Calculated properties

crystal	space group	system	method	V/N [Å³ per atom]
AlZr2Sb2	Pmm2	spin-paired calculation	r2SCAN+rVV10	22.1
Co3Si5	C2/m	-	r2SCAN meta-GGA	11.8
BeZnTe2	I-42d	-	r2SCAN+rVV10	25.1
Mg4SrO5	P2_1/m	-	r2SCAN meta-GGA	11.6